Computed values

Q: What does DFT-PBEsol give for Pd_4 adsorbed on pristine β-Mo₂N(001) (lowest-energy 2D structure, lying flat)?
A: The shortest Pd-Pd distance within the cluster is 2.74 Å, the shortest distance to a surface N atom is 2.08 Å, the net Bader charge on the cluster is -1.58 e, the net Hirshfeld spin moment on the cluster is 0.0 μB and the adhesion energy against the free cluster frozen in this shape (positive if bound) is 13.56 eV.

Task: estimate the r2SCAN+rVV10 result for a 4-atom Pd cluster on Ru(0001), with a quarter layer of O in hcp hollows (2×2) (lowest heaped or upright form) (remark: the slab's magnetism may be an artefact).
Answer: shortest Pd-Pd distance within the cluster 2.59 Å, shortest distance to a surface Ru atom 2.61 Å, net Bader charge on the cluster -0.14 e, net Hirshfeld spin moment on the cluster 0.0 μB and adhesion energy against the free cluster frozen in this shape (positive if bound) 7.08 eV